Computed values

HSE06 hybrid DFT predicts that zinc substituting for aluminum near the interface of amorphous Al2O3 on amorphous InGaZn4O7 (within a-Al2O3, 1.9 Å beyond interface 2, first shell of 5 O) (remark: one site in one model; this method missed its lab check) has an isotropic 17O hyperfine parameter at the most spin-polarized atom in charge state 0 of -38.0 MHz. HSE06 hybrid DFT predicts that indium substituting for hafnium near the interface of amorphous HfO2 on amorphous InGaZn4O7 (within a-HfO2, 6.0 Å beyond interface 2, first shell of 6 O) (remark: one site in one model; this method missed its lab check) has an isotropic 17O hyperfine parameter at the most spin-polarized atom in charge state 0 of -52.5 MHz. HSE06 hybrid DFT gives interstitial O near the interface of monoclinic ZrO2(001) on amorphous SiO2 (4.1 Å into the amorphous SiO2 from interface 1, bonded to 2 Si at charge 0, bonded to 2 Si at charge -2) (remark: one site in one model; the defect moves or rebonds away from this site; this method missed its lab check) an isotropic 17O hyperfine parameter at the most spin-polarized atom in charge state -1 of -43.4 MHz. HSE06 hybrid DFT predicts that zinc substituting for silicon near the interface of amorphous SiO2 on amorphous InGaZnO4 (within a-SiO2, 1.0 Å beyond interface 1, first shell of 4 O) (remark: one site in one model; this method missed its lab check) has an isotropic 17O hyperfine parameter at the most spin-polarized atom in charge state +2 of -42.9 MHz. HSE06 hybrid DFT predicts that oxygen interstitial close to the amorphous ZrO2/amorphous Al2O3 interface (0.2 Å into the amorphous Al2O3 layer from interface #2, charge-0 geometry bonded to 1 Al + 1 O + 2 Zr, charge--2 geometry bonded to 2 Al + 1 Zr) (remark: one site in one model; this method missed its lab check) has an isotropic 17O hyperfine parameter at the most spin-polarized atom in charge state -1 of -77.6 MHz.